Computed values

crystal; space group; theory; result
Ta-Tc-Os compound Ta5Tc4Os; P4/mmm, #123; r²SCAN; "electrons per atom (filled shells, Ta 5d) 3.8; band centre from the Fermi level (filled shells, Ta 5d) -3.47 eV; electrons per atom (filled shells, Tc 4d) 6.2; band centre from the Fermi level (filled shells, Tc 4d) -3.09 eV; electrons per atom (filled shells, Os 5d) 6.9; band centre from the Fermi level (filled shells, Os 5d) -3.99 eV"
K2Cd(SeCN)4·2H2O; C2/c, #15; r²SCAN+rVV10; "electrons per atom (filled shells, Se 4p) 4.3; band centre from the valence band top (filled shells, Se 4p) -1.96 eV"
rubidium bismuth scandium selenide Rb3Bi2ScSe6; C2/m, #12; r²SCAN+rVV10; "electrons per atom (filled shells, Rb 4p) 6.0; band centre from the valence band top (filled shells, Rb 4p) -10.80 eV; electrons per atom (filled shells, Bi 6s) 2.0; band centre from the valence band top (filled shells, Bi 6s) -9.86 eV; electrons per atom (filled shells, Bi 6p) 2.2; electrons per atom (filled shells, Sc 3d) 1.5"
Ca-Pd-In compound Ca3Pd3In; Cmcm, #63; r²SCAN; "electrons per atom (filled shells, Pd 4d) 9.6; band centre from the Fermi level (filled shells, Pd 4d) -3.04 eV; electrons per atom (filled shells, In 5s) 1.5; band centre from the Fermi level (filled shells, In 5s) -5.74 eV; electrons per atom (filled shells, In 5p) 2.6; band centre from the Fermi level (filled shells, In 5p) -2.46 eV"
Ba2InGa4Sn3; P-4m2; r²SCAN; "electrons per atom (filled shells, Ga 4s) 1.3; band centre from the Fermi level (filled shells, Ga 4s) -6.36 eV; electrons per atom (filled shells, Ga 4p) 2.2; band centre from the Fermi level (filled shells, Ga 4p) -3.45 eV; electrons per atom (filled shells, Sn 5s) 1.3; band centre from the Fermi level (filled shells, Sn 5s) -7.66 eV"
Mg-Zr-Mn compound MgZr3Mn2; P4/mmm, #123; r²SCAN; "electrons per atom (filled shells, Zr 4d) 3.4; band centre from the Fermi level (filled shells, Zr 4d) -1.62 eV; electrons per atom (filled shells, Mn 3d) 5.5; band centre from the Fermi level (filled shells, Mn 3d) -2.93 eV"
Ti-Rh-Pd-In compound TiRhPdIn; I-4m2, #119; r²SCAN; "electrons per atom (filled shells, In 5s) 1.1; band centre from the Fermi level (filled shells, In 5s) -6.77 eV; electrons per atom (filled shells, In 5p) 2.4; band centre from the Fermi level (filled shells, In 5p) -3.54 eV"
silver indium aluminum selenide Ag2InAlSe4; I-4, #82; r²SCAN+rVV10; "electrons per atom (filled shells, Ag 4d) 9.9; band centre from the valence band top (filled shells, Ag 4d) -3.06 eV; electrons per atom (filled shells, In 5s) 1.0; band centre from the valence band top (filled shells, In 5s) -6.25 eV; electrons per atom (filled shells, In 5p) 1.6; electrons per atom (filled shells, Al 3p) 1.6"
manganese rhodium arsenide MnRhAs6; C2/m, #12; r²SCAN; "electrons per atom (filled shells, As 4p) 3.4; band centre from the Fermi level (filled shells, As 4p) -3.79 eV"
MoWTeS3; P3m1, #156; r²SCAN+rVV10; "electrons per atom (filled shells, W 5d) 4.9; band centre from the Fermi level (filled shells, W 5d) -4.63 eV; electrons per atom (filled shells, Mo 4d) 5.3; band centre from the Fermi level (filled shells, Mo 4d) -3.52 eV; electrons per atom (filled shells, Te 5s) 1.8; band centre from the Fermi level (filled shells, Te 5s) -11.74 eV"
potassium thallium oxide K2Tl4O7; P-31m, #162; r²SCAN; "electrons per atom (filled shells, K 3p) 6.0; band centre from the valence band top (filled shells, K 3p) -12.65 eV; electrons per atom (filled shells, Tl 6s) 0.8; band centre from the valence band top (filled shells, Tl 6s) -4.97 eV; electrons per atom (filled shells, Tl 6p) 0.8; band centre from the valence band top (filled shells, Tl 6p) -2.53 eV"
CeGeOSe2; P21/m, #11; r²SCAN; "electrons per atom (filled shells, Ce 5d) 1.4; band centre from the Fermi level (filled shells, Ce 5d) -4.11 eV; electrons per atom (filled shells, Ce 4f) 1.0; band centre from the Fermi level (filled shells, Ce 4f) -1.37 eV; electrons per atom (filled shells, Ge 4s) 1.7; band centre from the Fermi level (filled shells, Ge 4s) -7.24 eV"
cesium thallium copper fluoride Cs2TlCuF6; I4/mmm, #139; r²SCAN+U; "electrons per atom (filled shells, Cs 5p) 5.9; band centre from the valence band top (filled shells, Cs 5p) -6.98 eV; electrons per atom (filled shells, Tl 6s) 1.3; band centre from the valence band top (filled shells, Tl 6s) -3.95 eV; electrons per atom (filled shells, Tl 6p) 0.5; band centre from the valence band top (filled shells, Tl 6p) -5.31 eV"
C8H16Cl2O2Pt; C2/c; r²SCAN+rVV10; "electrons per atom (filled shells, O 2p) 3.9; band centre from the valence band top (filled shells, O 2p) -5.34 eV; electrons per atom (filled shells, Cl 3p) 5.6; band centre from the valence band top (filled shells, Cl 3p) -1.31 eV"
Ni-Pd-Pt compound NiPd14Pt; Amm2, #38; r²SCAN; "electrons per atom (filled shells, Ni 3d) 8.6; band centre from the Fermi level (filled shells, Ni 3d) -2.45 eV; electrons per atom (filled shells, Pd 4d) 9.3; band centre from the Fermi level (filled shells, Pd 4d) -2.64 eV; electrons per atom (filled shells, Pt 5d) 9.0; band centre from the Fermi level (filled shells, Pt 5d) -3.13 eV"
C9H11N3O2; Cc, #9; r²SCAN+rVV10; "electrons per atom (filled shells, C 2p) 2.7; band centre from the valence band top (filled shells, C 2p) -5.07 eV; electrons per atom (filled shells, H 1s) 0.6; band centre from the valence band top (filled shells, H 1s) -6.10 eV; electrons per atom (filled shells, O 2p) 4.4; band centre from the valence band top (filled shells, O 2p) -5.12 eV"
Eu2GeS4; P21/m, #11; r²SCAN; "electrons per atom (filled shells, S 3p) 4.6; band centre from the valence band top (filled shells, S 3p) -4.21 eV"
Sc-Pd-Pt compound Sc6Pd5Pt; Immm, #71; r²SCAN; "electrons per atom (filled shells, Sc 3d) 1.7; band centre from the Fermi level (filled shells, Sc 3d) -2.59 eV; electrons per atom (filled shells, Pd 4d) 9.3; band centre from the Fermi level (filled shells, Pd 4d) -3.70 eV; electrons per atom (filled shells, Pt 5d) 9.0; band centre from the Fermi level (filled shells, Pt 5d) -3.98 eV"
cesium indium bismuth oxide Cs2In2Bi2O; C2/m, #12; r²SCAN+rVV10; "electrons per atom (filled shells, Cs 5p) 5.9; band centre from the valence band top (filled shells, Cs 5p) -9.04 eV; electrons per atom (filled shells, In 5s) 1.1; band centre from the valence band top (filled shells, In 5s) -5.08 eV; electrons per atom (filled shells, In 5p) 1.5; band centre from the valence band top (filled shells, In 5p) -3.52 eV"
Ti3Rh; Cmcm; r²SCAN; "electrons per atom (filled shells, Ti 3d) 2.9; band centre from the Fermi level (filled shells, Ti 3d) -1.67 eV; electrons per atom (filled shells, Rh 4d) 8.3; band centre from the Fermi level (filled shells, Rh 4d) -3.39 eV"
zirconium titanium silver carbide ZrTi2AgC; P4/mmm, #123; r²SCAN; "electrons per atom (filled shells, C 2p) 3.4; band centre from the Fermi level (filled shells, C 2p) -3.44 eV"
NiZr2GeSi; C2/m, #12; r²SCAN; "electrons per atom (filled shells, Ge 4p) 3.1; band centre from the Fermi level (filled shells, Ge 4p) -3.70 eV; electrons per atom (filled shells, Si 3p) 3.0; band centre from the Fermi level (filled shells, Si 3p) -3.36 eV"
rubidium copper arsenide Rb5CuAs2; P63/mmc, #194; r²SCAN+rVV10; "electrons per atom (filled shells, Rb 4p) 6.0; band centre from the valence band top (filled shells, Rb 4p) -12.56 eV; electrons per atom (filled shells, Cu 3d) 9.8; band centre from the valence band top (filled shells, Cu 3d) -2.09 eV; electrons per atom (filled shells, As 4s) 1.8; band centre from the valence band top (filled shells, As 4s) -9.31 eV"
cesium mercury beryllium fluoride CsHgBeF6; C2, #5; r²SCAN; "electrons per atom (filled shells, Cs 5p) 6.0; band centre from the valence band top (filled shells, Cs 5p) -4.43 eV; electrons per atom (filled shells, Hg 5d) 9.5; band centre from the valence band top (filled shells, Hg 5d) -4.81 eV; electrons per atom (filled shells, F 2p) 5.6; band centre from the valence band top (filled shells, F 2p) -2.09 eV"
Sc-Mn-Ga compound Sc3Mn2Ga6; Pnma, #62; r²SCAN; "electrons per atom (filled shells, Sc 3d) 1.9; band centre from the Fermi level (filled shells, Sc 3d) -1.83 eV; electrons per atom (filled shells, Mn 3d) 5.7; band centre from the Fermi level (filled shells, Mn 3d) -2.72 eV; electrons per atom (filled shells, Ga 4s) 1.1; band centre from the Fermi level (filled shells, Ga 4s) -6.84 eV"
CrGeTe6; C2/m, #12; r²SCAN+rVV10; "electrons per atom (filled shells, Cr 3d) 4.9; band centre from the Fermi level (filled shells, Cr 3d) -2.11 eV; electrons per atom (filled shells, Ge 4s) 1.7; band centre from the Fermi level (filled shells, Ge 4s) -7.88 eV; electrons per atom (filled shells, Ge 4p) 2.4; electrons per atom (filled shells, Te 5s) 1.9"
barium iron titanium oxide Ba3Fe2TiO9; P-3m1, #164; r²SCAN+U; "electrons per atom (filled shells, Ba 5p) 5.9; band centre from the valence band top (filled shells, Ba 5p) -10.44 eV; electrons per atom (filled shells, Fe 3d) 5.6; band centre from the valence band top (filled shells, Fe 3d) -5.71 eV; electrons per atom (filled shells, Ti 3d) 2.0; band centre from the valence band top (filled shells, Ti 3d) -3.09 eV"
OsO2F3; Pc, #7; r²SCAN+rVV10; "electrons per atom (filled shells, Os 5d) 4.7; band centre from the valence band top (filled shells, Os 5d) -6.53 eV; electrons per atom (filled shells, O 2p) 4.4; band centre from the valence band top (filled shells, O 2p) -4.40 eV; electrons per atom (filled shells, F 2p) 5.5; band centre from the valence band top (filled shells, F 2p) -4.54 eV"
Y5Al2Se2; Cmce; r²SCAN; "electrons per atom (filled shells, Y 4d) 2.1; band centre from the Fermi level (filled shells, Y 4d) -2.12 eV; electrons per atom (filled shells, Al 3p) 2.5; band centre from the Fermi level (filled shells, Al 3p) -1.72 eV; electrons per atom (filled shells, Se 4p) 4.6; band centre from the Fermi level (filled shells, Se 4p) -4.69 eV"
chromium vanadium oxide CrV5O12; C2, #5; r²SCAN+U; "electrons per atom (filled shells, Cr 3d) 4.0; band centre from the valence band top (filled shells, Cr 3d) -3.05 eV; electrons per atom (filled shells, V 3d) 3.0; band centre from the valence band top (filled shells, V 3d) -4.00 eV; electrons per atom (filled shells, O 2p) 4.8; band centre from the valence band top (filled shells, O 2p) -4.13 eV"
Pd2Ni2Ti2HfAs4; Pm, #6; r²SCAN; "electrons per atom (filled shells, Pd 4d) 9.2; band centre from the Fermi level (filled shells, Pd 4d) -3.86 eV; electrons per atom (filled shells, As 4s) 1.6; band centre from the Fermi level (filled shells, As 4s) -12.24 eV; electrons per atom (filled shells, As 4p) 3.8; band centre from the Fermi level (filled shells, As 4p) -4.38 eV"
Hf4AlC2Bi; P-6m2; r²SCAN; "electrons per atom (filled shells, Bi 6s) 1.7; band centre from the Fermi level (filled shells, Bi 6s) -11.98 eV; electrons per atom (filled shells, Bi 6p) 3.4; band centre from the Fermi level (filled shells, Bi 6p) -4.04 eV"